Calculated properties

With r2SCAN on HSE06 geometries, we obtain for the antimony–vacancy pair (E center) (Vac_Ge–Sb_Ge) in Ge (at the measured lattice, charge 0, spin 1/2, about Cs symmetry, nucleus: Ge with 4 Ge at 2.45 to 2.47 Å, 2.47 Å from the atom with the most spin) a spin-up minus spin-down electron count in the atom's Voronoi cell of 0.042 electrons.
Calculations on grain boundary diffusion of Si along the Σ3(111)[1-10] symmetric tilt boundary of fcc Al with RPBE (remark: the same calculation in r2SCAN missed its lab check) yield an E_seg relative to the most stable bulk Al site (negative = bound) of -0.02 eV.
With hybrid DFT (HSE06), we obtain for V_O + H near the interface of a-La2O3 on a-SiO2 (a-SiO2 side of interface 1, d = 0.3 Å) (remark: one site in one model; includes a wider rearrangement of the stack; its depth differs with its charge; not checked against measurements) an Eb(H) at EF = EC of a-La2O3 (vs. free H atom, Eb > 0 means bound) of 2.99 eV.
With ωB97X-D3(BJ), we obtain for the TS of the ligand exchange GaF3(g) + SiH(CH3)3(g) → GaHF2(g) + SiF(CH3)3(g) (singlet reaction channel) a Ga···F separation in the bond undergoing cleavage of 1.88 angstrom, a MBO(Ga–F) for the breaking bond of 0.57, a Si···H separation in the bond undergoing cleavage of 1.86 angstrom, a MBO(Si–H) for the breaking bond of 0.38, a length of the developing gallium–hydrogen bond of 1.63 angstrom and a Mayer's bond order for the nascent gallium-hydrogen bond of 0.56.
Calculations on the silicon–lithium complex (Si_Ga–Li_Zn) in monoclinic GaInO4Zn [P2/m] (ordered cation arrangement, net magnetization 1 μB (q = +1), 0 μB (q = 0)) with HSE06 + one-dimensional multiphonon theory (remark: other routes probably dominate; such values missed their lab check badly, and real capture can be far faster) yield a direct NMP electron capture cross section, 300 K, charge state +1 of 7.1e-20 cm², a direct NMP electron capture cross section, 150 K, charge state +1 of 9.2e-21 cm², a direct NMP electron capture cross section, 450 K, charge state +1 of 3.9e-19 cm², a direct multiphonon rate coefficient for electron capture at T = 300 K into the defect with initial charge q = +1 of 1.6e-12 cm³/s and an activation energy of the electron capture cross-section near 300 K, charge state +1 of 0.10 eV.
With binary-encounter-Bethe (BEB) theory on Hartree-Fock orbitals with an ωB97M-V threshold, we obtain for gaseous Al(SH)2 (name: bis(sulfanyl)aluminium) (remark: this method missed its lab check) a maximum total EI cross section of 11.4 Å².
Calculations on SiH3(NMe2) adsorbed on fluorinated MgO(111), with 13.1 bridging F per nm² (coverage 1.09 per nm², intact) with r2SCAN+rVV10 (remark: not checked against measurements) yield an electronic adsorption energy ΔE_ads, exothermic negative of -0.39 eV.
With transition-state theory on RPBE with r2SCAN+rVV10's prefactor, we obtain for a single Ir adatom at a square-microfacet (A-type) step on the Os(0001) surface (remark: the same calculation in r2SCAN+rVV10 missed its lab check on barriers; the prefactor is assumed, and may be tenfold off) an exchange rate per path for step descent at 25 °C of 9.9e-06 s⁻¹, an exchange rate per path for step descent at 100 °C of 0.032 s⁻¹, an exchange rate per path for step descent at 250 °C of 330 s⁻¹ and an exchange rate per path for step descent at 400 °C of 55000 s⁻¹.
Calculations on Hf on Al's site next to interstitial H in θ-Al2O3 [C2/m] (charge -2, Cs symmetry, local vibrational mode: the highest of 3) with HSE06 at r2SCAN's lattice yield a harmonic vibrational frequency (100-site supercell, single k-point) of 1697 cm⁻¹.
With DFT (r2SCAN), we obtain for an In atom (with a share of the trapped electrons; neighbours O at 2.01, 2.15, 2.17 and 2.36 Å; nearest metal Ga at 2.63 Å; 1.63 Å from the defect) at an O vacancy with one H 4.0 Å away (charge -1; as H on metal; the missing O was bonded to 2 In and 2 Zn; the metals nearest to the vacant site are Ga at 1.6 Å, In at 1.6 Å, Zn at 2.1 Å, Ga at 3.2 Å and Zn at 3.4 Å) in a-InGaZnO (In:Ga:Zn = 3:1:1) (remark: such values missed their lab check, which had only other elements; a learned potential made the glass; it may ionize in a larger cell; metals trap two of the electrons, and in HSE06 such forms are almost never as stable as charge +1) a C_Q (e²qQ/h) of ¹¹⁵In of 201 MHz and an EFG asymmetry parameter η of 0.56.
With harmonic transition-state theory on r2SCAN+rVV10//rev-vdW-DF2, we obtain for the transfer of SiI3 from adsorbed cyclo[CH(SiI3)CHCHCHCH] to the Si-terminated HfSi(210) surface (axes b < c < a) to leave adsorbed cyclopentadienyl (remark: the same calculation in rev-vdW-DF2 missed its lab check on barriers; it probably has a faster way to split; further bonds break past the saddle) a log10 of the forward rate coefficient in s⁻¹ at 200 °C of 7.4, a log10 of the forward rate coefficient in s⁻¹ at 300 °C of 8.5, a log10 of the forward rate coefficient in s⁻¹ at 400 °C of 9.3 and a log10 of the reaction probability per incident gas molecule at 300 °C of 0.0.
Calculations on [Cu(C10H8N2)(H2O)4]²⁺(aq) (octahedral, doublet, ligand bound by 2 ring N; ligand, in any protonation state: 2,2′-bipyridine) with ωB97M-V/SMD//B3LYP-D4 with no outer waters yield an E_HOMO of -9.382 eV, a LUMO energy level (E_LUMO, potentially a diffuse state) of -0.699 eV, a Gibbs energy of solvation in a continuum solvent of -730.8 kJ mol⁻¹ and an electric dipole moment μ (centre-of-mass origin) of 5.29 D.
Calculations on N on O's site next to Si on Hf's site in HfSiO4 [I41/amd] (charge 0, spin 1/2, about Cs symmetry, nucleus: Si with 3 O at 1.63 to 1.64 Å and 1 N at 1.78 Å, 1.78 Å from the atom with the most spin) with hybrid DFT (HSE06) (remark: the isotropic part lacks core polarization) yield a Si-29 contact hyperfine constant of 33.4 MHz and an anisotropic ²⁹Si hyperfine constant b (A∥ = a + 2b) of 1.20 MHz.
Calculations on an O vacancy with added H (charge +1; 0.9 Å into the amorphous Al2O3 from the interface; nearest its centre are H at 0.0 Å, Al at 1.7 Å and Al at 1.8 Å) in a stack of a-Al2O3/(-201) β-Ga2O3 heterostructure with PBEsol on HSE06 geometries (remark: atoms' shifts narrowly missed their lab check; one small model of the interface; the glass has partly ordered) yield a defect-induced initial-state O 1s CLS of a single atom at 3.2 Å from the centre of the defect of 0.62 eV, a defect-induced initial-state O 1s CLS of a single atom at 3.3 Å from the centre of the defect of 0.34 eV and a defect-induced initial-state Ga 2p CLS of a single atom at 3.3 Å from the centre of the defect of 0.33 eV.
With DFT (r2SCAN), we obtain for the recoil ejection of SiF3 from the surface of H-terminated Si(110) (one H per surface Si) after addition of 3.2 HF per nm² (center-of-mass impulse on SiF3 along the outward normal, with its Si atom 0.97 Å below the highest atom and 1 Si-Si bond to the substrate, cell area 1.25 nm², T = 0 K) a length of its Si-Si bond to the surface (before the kick) of 2.33 Å, a mean d_Si-F within the group before the kick of 1.59 angstrom and a Σq_Bader of the group before the kick of -0.38 e.
Calculations on Re on Al's site in wurtzite AlN [P63mc] (net spin 1 μB at charge +3 and 2 μB at charge +2) with HSE06 + one-dimensional multiphonon theory (remark: other routes probably dominate; the repulsion is overstated; such values missed their lab check badly, and real capture can be far faster) yield a hole capture cross-section σp at 300 K via direct multiphonon emission, defect charge q = +2 before capture of 2.2e-24 cm², a hole capture cross-section σp at 450 K via direct multiphonon emission, defect charge q = +2 before capture of 1.1e-23 cm², a direct multiphonon hole capture coefficient at 300 K for the defect in charge state +2 of 2e-17 cm³/s and a thermal activation energy of σp near 300 K, hole capture by the defect in charge state +2 of 0.12 eV.
With rev-vdW-DF2, we obtain for substitutional Rh on the Si site 2.8 Å below the Si/Ti-terminated C54-TiSi2(131) surface (a < b < c setting) a Rh height above the topmost atoms of the clean surface of -2.71 angstrom, a Rh displacement from the ideal lattice site of 0.15 angstrom, a d_min(Rh–Si) of 2.47 angstrom, a d_min(Rh–Ti) of 2.59 angstrom, a QTAIM charge of Rh of -1.03 e and a greatest distance moved by a host atom of 0.23 angstrom.
Calculations on the reaction OH* + EtOH → OEt* + H2O (surface group's replacement) on hydroxylated monoclinic HfO2(-111), with 2.3 terminal OH and 2.3 bridging OH per nm² (1.31 nm² cell) with HSE06-D3(BJ)//r2SCAN+rVV10 (remark: not checked against measurements) yield an energy change on reactant adsorption (adsorbed minus separated) of -1.44 eV, a reaction energy from separated reactants to separated products of -0.04 eV, a ΔE_rxn (separated reactants → separated products, best site found) of -0.21 eV, a reaction energy ΔEr before product desorption, referenced to the separated reactants of -1.08 eV and a desorption energy E_des of the gaseous product of 1.04 eV.
Calculations on a Si atom (in C4H12NSi; bonded to 2 H and N, and to O of the surface) of the adsorbed product of the step O-H* + SiH2(NEt2)2 → O-SiH2(NEt2)* + HNEt2 on hydroxylated bixbyite In2O3(111), with 3.4 bridging OH per nm² (coverage 0.56 per nm²) with PBEsol ΔSCF on r2SCAN+rVV10 geometries (remark: its lab check passed, but had no case like this; the product may have lower forms) yield an EB(Si 2p3/2) (adsorbate-free surface E_vac = 0, calibrated to one experimental line) of 105.16 eV.
Calculations on a single Re adatom on Ta(110) with DFT (PBEsol) (remark: the same calculation in r2SCAN+rVV10 missed its lab check on barriers) yield an Ed (hopping, easiest direction) of 0.882 eV.
With hybrid DFT (HSE06), we obtain for a manganese substitutional on silicon (Mn_Si) in 3C-CSi [F-43m] (3C polytype, charge -1, spin 2, about Cs symmetry, nucleus: Mn with 4 C at 2.01 to 2.02 Å, part of the defect and with the most spin) (remark: not checked against measurements) a nuclear quadrupole coupling constant of ⁵⁵Mn of 27.7 MHz and an EFG asymmetry parameter η of 0.15.
Calculations on the gas-phase ligand exchange Rh(hfac)(CO)2 + SiH2I2 → RhI(CO)2 + SiH2IOC(CF3)(CHC(CF3)(O)) (hfac: hexafluoroacetylacetonate) with ωB97X-D3(BJ) yield a molar activation entropy from infinitely separated reactants along the singlet reaction path at 1 bar and 298 K of -193.3 J/(mol K) and a ZPVE term in the enthalpy barrier for the singlet channel with respect to infinitely separated reactants of 2.6 kJ mol⁻¹.
Calculations on V_O near the a-SiO2/a-InGaZnO4 interface, model 2 (a-InGaZnO4 side of interface 1, d = 1.2 Å) with DFT (r2SCAN) (remark: one site in one model; one charge is only metastable; the defect moves or rebonds away from this site; a lower state of another sort isn't counted; an unsure charge correction; a lower structure may be missing; the same calculation in HSE06 missed its lab check) yield a +2/+1 trap level above the valence band edge of amorphous InGaZnO4 of 3.43 eV.
With rev-vdW-DF2, we obtain for Al(CH3)3* ⟶ Al(CH3)2* + CH3* on Al/Ni-terminated NiAl(110) with a prior CH3 areal density of 7.5 per nm² (0.94 nm² of surface per periodic cell) (remark: this method missed its lab check on clean surfaces' barriers; the layer rearranges into a higher form than its reference, and a lower one may exist; an adsorbed state may be short-lived; the layer rearranges into a lower form than its reference; the layer has a lower arrangement that the search missed; the barrier may be too high, as the path starts above the reactants' lowest state; the saddle has no imaginary mode on a rigid slab) an Ea,rev (from separately adsorbed products) of 0.88 eV.
With B3LYP-D4/C-PCM, we obtain for the second intermediate in the aqueous cleavage of the Zr-O bond of Zr(OH)3-OZr(OH)3 (a cluster model of ZrO2) by H3PO4 (2 further explicit waters, etchant at 1 mol/L, a path on which the metal first binds the new group; at this point: with the bond whole and a new group other than water on the metal) a zirconium–oxygen separation along the bond to the leaving group of 2.111 angstrom.
With DFT (r2SCAN), we obtain for a Zn atom (bonded to 4 O; 3.09 Å from the defect) at an O vacancy holding one H (charge +1; as H on metal; the missing O was bonded to 4 Zn; nearest metals Zn at 1.9 Å, Zn at 2.0 Å, Zn at 2.1 Å, Zn at 3.1 Å and Zn at 3.1 Å) in non-crystalline In-Zn oxide of metal composition In:Zn = 1:5 (remark: not checked against measurements; a learned potential made the glass; without the cell's charged background, about 0.2 eV higher per unit of positive charge; with the core hole its sign may differ) an initial-state contribution to the Zn 1s binding energy shift from the average over Zn atoms in the defect-free film of -0.04 eV and a Zn 1s BE shift (initial state only, same atom, defective minus pristine) of -0.17 eV.
With transition-state theory on HSE06-D3(BJ)//r2SCAN+rVV10, we obtain for the etch step (*N)2SiF2 + H(g) → (*N)SiF2• + *NH (H• breaking the Si-N back bond, from the N side; once the site has reacted with 1 HF) on a-Si3N4 with coverages of 4.3 nm⁻² for F and 4.3 nm⁻² for NH (starting coordination of one Si at the site: 2 F at 1.58, 1.58 Å + 2 N at 1.72, 1.74 Å, scissile bond 1.74 Å, A_cell = 1.16 nm²) (remark: this method missed its lab check on barriers; a lower path may exist; its edge-sharing tetrahedra may be unusually reactive; one patch of a glass that a learned potential made; one site of one small amorphous model; semilocal DFT tends to lower or remove radicals' barriers; the surface is metastable, as it has a lower form) a log10 of the reaction rate per free site in s⁻¹ from the gas phase at 1 Torr and 25 °C of -18.5, a log10 of the reaction rate per free site in s⁻¹ from the gas phase at 1 Torr and 250 °C of -8.4 and a log10 of the reaction rate per free site in s⁻¹ from the gas phase at 1 Torr and 600 °C of -3.0.
Calculations on an added La atom in a-MoN (relaxed from the largest voids, site-averaged) with RPBE on r2SCAN geometries (remark: not checked against measurements; a learned potential made the glass; an estimate, as the glass settled further at some sites) yield a solution energy with bulk lanthanum as the reference state of -1.60 eV.
Calculations on interstitial H (charge +1; 1.8 Å into the Si0.5Ge0.5 from the interface; nearest its centre are H at 0.0 Å, Si at 1.7 Å and Si at 1.7 Å) in a stack of SiO2 on the (001) surface of Si0.5Ge0.5 constrained in plane to the silicon lattice with PBEsol on HSE06 geometries (remark: atoms' shifts narrowly missed their lab check; one small model of the interface; the alloy is an ordered stand-in; includes a wider rearrangement of the stack) yield a defect-induced initial-state Ge 2p CLS of a single atom at 3.3 Å from the centre of the defect of 0.44 eV, a defect-induced initial-state Si 2p CLS of a single atom at 3.3 Å from the centre of the defect of 0.44 eV, a defect-induced initial-state Ge 2p CLS of a single atom at 3.4 Å from the centre of the defect of 0.35 eV, a defect-induced initial-state Si 2p CLS of a single atom at 3.4 Å from the centre of the defect of 0.42 eV, a defect-induced initial-state Ge 2p CLS of a single atom at 3.5 Å from the centre of the defect of 0.28 eV and a defect-induced initial-state Si 2p CLS of a single atom at 3.6 Å from the centre of the defect of 0.57 eV.
With DFT (r2SCAN), we obtain for a freestanding 1.94 nm thick membrane with (100) surface orientation, made of orthorhombic IrSi [Pnma] (21 atomic layers, Si termination top and bottom, bulk-truncated d12(Si–Ir) = 1.00 Å) (remark: not checked against measurements) an excess energy with respect to bulk at 0 K of 0.250 eV per atom and a surface excess energy based on nominal area at 0 K of 2.74 J/m^2.
With r2SCAN (VASP), we obtain for scandium on a boron site at a coherent twin boundary (CTB) on (111) in cubic BP [F-43m] (rotational twin, charge state 0) a net atomic charge of Sc from Bader analysis, site nearest the fault plane of 1.5 e, a minimum Sc–P separation for the site nearest the fault plane of 2.314 angstrom, a Sc off-site displacement (site nearest the fault plane) of 0.90 angstrom, a QTAIM charge of Sc at a site remote from the fault of 1.5 e, a shortest Sc–P bond length far from the fault of 2.311 angstrom and an off-site shift Δr(Sc) at a site remote from the fault of 0.88 angstrom.
Calculations on the vacancy–cadmium complex (Vac_P–Cd_Ga) in GaP (charge +1, spin 1/2, about Cs symmetry, nucleus: P with 4 Ga at 2.36 Å, 5.79 Å from the atom with the most spin, mean of 2 alike) with hybrid DFT (HSE06) (remark: this charge is never the stable one; the isotropic part lacks core polarization) yield a weakest principal phosphorus-31 hyperfine coupling of 12.8 MHz, a ³¹P principal hyperfine coupling constant (intermediate in magnitude) of 13.3 MHz and a ³¹P principal hyperfine coupling constant (largest in magnitude) of 16.7 MHz.